{"compound": "(-111)-oriented monoclinic HfO2 after surface hydroxylation (2.3 × 10¹⁴ terminal and 2.3 × 10¹⁴ bridging OH groups/cm²)", "system": "surface Hf atom (bonded to 6 O, and to Br of the adsorbate; 1.9 Å below the adsorbate-free surface's top heavy atom) beside intact adsorbed Br2, at a coverage of 0.76/nm²", "method": "r2SCAN ΔSCF on r2SCAN+rVV10 geometries", "remark": "its lab check passed, but had no case like this; its calibration, in a metal, may not carry over; less sure for a transition metal in a compound", "Hf 4f7/2 binding energy (referenced to the vacuum level of the adsorbate-free surface, calibrated to one measured line) [eV]": 21.48}